## Al7N2P5 (space group #119)
HSE results
remark: doubtful
extinction coefficient κ (λ = 589 nm): 0.050